DFT results

zirconium tungsten silicide (ZrWSi) (space group Pnma)
functional: r²SCAN
resistivity times mean free path along worst axis: 28.8 ×10⁻¹⁶ Ω m²

potassium plutonium zirconium selenide (K4Pu3ZrSe8) (space group R-3m)
functional: r2SCAN+rVV10
resistivity times mean free path along worst axis: 378 ×10⁻¹⁶ Ω m²
spin polarisation of current: 100 %